DFT results

With DFT-HSE06, we obtain for HNaSe [Pmc2<sub>1</sub>] a computed band gap of 3.12 eV.
Calculations on Li4BaCd [Cmcm] with DFT-r2SCAN yield a computed band gap of 0.00 eV.
Calculations on LiSr3TaO6 [R-3c] with DFT-HSE06 yield a computed band gap of 5.43 eV.
With DFT-HSE06, we obtain for alpha-O<sub>8</sub>P<sub>2</sub>Sr<sub>3</sub> [R-3m] a computed band gap of 7.44 eV.